At the r2SCAN meta-GGA level, cubic TiN in Fm-3m (in tension along [110], other stresses relaxed) (remark: past the first instability in r2SCAN) shows a volume change at 30% tensile strain of 17.2 %, a volume change at 32.5% tensile strain of 19.0 %, a volume change at 35% tensile strain of 21.0 %, a volume change at 37.5% tensile strain of 23.0 %, a volume change at 40% tensile strain of 25.2 % and a volume change at 42.5% tensile strain of 27.3 %. According to r2SCAN meta-GGA, orthorhombic NiSi in Pnma (MnP-type structure, axes b < a < c, in tension along [011], other stresses relaxed) has a volume change at 1% tensile strain of 0.6 %, a volume change at 2.5% tensile strain of 1.4 %, a volume change at 5% tensile strain of 2.5 %, a volume change at 6.2% tensile strain of 2.9 % and a volume change at 7.5% tensile strain of 3.3 %. According to r2SCAN meta-GGA, ZrB2 in P6/mmm (AlB2-type structure, in shear on (10-11) along [-12-10], other stresses relaxed) has a relative volume change at 1.4% shear strain of 0.0 %, a relative volume change at 3.5% shear strain of 0.1 %, a relative volume change at 7% shear strain of 0.4 %, a relative volume change at 10.5% shear strain of 1.0 %, a relative volume change at 14% shear strain of 1.8 % and a relative volume change at 17.5% shear strain of 2.8 %. At the r2SCAN meta-GGA level, an ordered alloy with Sn substituting for 1 of 32 Si atoms in Si in Fd-3m (neutral Si31Sn cell of symmetry I-43m, in tension along [111], other stresses relaxed) shows a volume change at 15% tensile strain of 11.6 %, a volume change at 17.5% tensile strain of 13.6 %, a volume change at 20% tensile strain of 15.8 % and a volume change at 22.5% tensile strain of 18.4 %. At the r2SCAN meta-GGA level, hexagonal GaN in P6_3mc (wurtzite structure, in shear on (11-20) along [0001], other stresses relaxed) (remark: past the first instability in r2SCAN) shows a relative volume change at 35% shear strain of -2.2 %, a relative volume change at 36.8% shear strain of -2.6 %, a relative volume change at 38.5% shear strain of -3.0 % and a relative volume change at 39.4% shear strain of -3.4 %. According to r2SCAN+rVV10, hexagonal C in P6_3/mmc (graphitic structure, in shear on (0001) along [2-1-10], other stresses relaxed) has a relative volume change at 10.9% shear strain of 0.5 %, a relative volume change at 11.4% shear strain of 0.6 %, a relative volume change at 12.2% shear strain of 0.6 %, a relative volume change at 14% shear strain of 0.7 % and a relative volume change at 17.5% shear strain of 0.9 %. At the r2SCAN meta-GGA level, Rh in Fm-3m (in compression along [111], other stresses relaxed) (remark: run without spin, though a magnetic state lies lower at the highest stress) shows a dilatation ΔV/V_0 at an applied compressive strain of 0.8% of -0.4 %, a dilatation ΔV/V_0 at an applied compressive strain of 2% of -1.1 %, a dilatation ΔV/V_0 at an applied compressive strain of 4% of -2.1 %, a dilatation ΔV/V_0 at an applied compressive strain of 6% of -2.9 %, a dilatation ΔV/V_0 at an applied compressive strain of 8% of -3.6 % and a dilatation ΔV/V_0 at an applied compressive strain of 10% of -3.8 %. According to r2SCAN meta-GGA, InP in F-43m (under a constant hydrostatic tension of 2 GPa, in tension along [111], other stresses relaxed, stress and strain counted from the hydrostatic state) has a volume change at 15% tensile strain of 11.7 %, a volume change at 16.2% tensile strain of 13.0 % and a volume change at 17.5% tensile strain of 14.4 %. According to r2SCAN meta-GGA, trigonal SiO2 in P3_121 (α-quartz structure, in compression along [0001], other stresses relaxed) (remark: past the first instability in r2SCAN) has a dilatation ΔV/V_0 at an applied compressive strain of 14% of -4.6 %, a dilatation ΔV/V_0 at an applied compressive strain of 16% of -4.4 %, a dilatation ΔV/V_0 at an applied compressive strain of 18% of -4.1 %, a dilatation ΔV/V_0 at an applied compressive strain of 19% of -3.8 %, a dilatation ΔV/V_0 at an applied compressive strain of 20% of -3.6 % and a dilatation ΔV/V_0 at an applied compressive strain of 22% of -3.5 %. According to r2SCAN meta-GGA, cubic Ta in Im-3m (in uniaxial strain normal to (100), lateral lattice held) (remark: past the first instability in r2SCAN) has a volume change at 57% tensile strain of 57.0 %, a volume change at 60% tensile strain of 60.0 %, a volume change at 63% tensile strain of 63.0 %, a volume change at 66% tensile strain of 66.0 % and a volume change at 69% tensile strain of 69.0 %.